Simulation summary

Compound, Case, Method, Remark, Result
clean AlN(10-10), "surface Al atom (bonded to 3 N, and to Cl of the adsorbate; level with the adsorbate-free surface's top heavy atom; Al-N 1.88 to 1.94 Å, Al-adsorbate Cl 2.33 Å; one of 2 alike) beside the adsorbed product of the step TiCl4 → TiCl3* + Cl*, surface concentration Γ = 1.08 nm⁻²", r2SCAN ΔSCF on r2SCAN+rVV10 geometries, "its lab check passed, but had no case like this; its calibration, in a metal, may not carry over; the product may have lower forms", "Al 2p3/2 binding energy (referenced to the vacuum level of the adsorbate-free surface, calibrated to one measured line) 78.84 eV"
bare α-Al2O3(0001), "surface Al atom (bonded to 3 O, and to Cl of the adsorbate; 0.3 Å above the adsorbate-free surface's top heavy atom) beside intact adsorbed SiH3Cl, coverage 0.73 per nm²", r2SCAN ΔSCF on r2SCAN+rVV10 geometries, "its lab check passed, but had no case like this; partly dissociated, with a bond stretched by over 18%; its calibration, in a metal, may not carry over; at best metastable, as a reacted form is lower; a bond of the surface opens", "Al 2p3/2 binding energy (referenced to the vacuum level of the adsorbate-free surface, calibrated to one measured line) 78.40 eV"
bare Al(111), "surface Al atom (bonded to 9 Al, and to Co of the adsorbate; 0.2 Å above the adsorbate-free surface's top heavy atom; one of 3 alike) beside the adsorbed product of the step CoCp(CO)2 → Co(C5H5)(CO)* + CO*, coverage 0.91 per nm²", PBEsol ΔSCF on r2SCAN+rVV10 geometries, "its lab check passed, but had no case like this; the product may have lower forms", BE(Al 2p3/2) relative to the Fermi edge with single-line experimental calibration 72.84 eV; XPS chemical shift of Al 2p3/2 from the substrate component 0.20 eV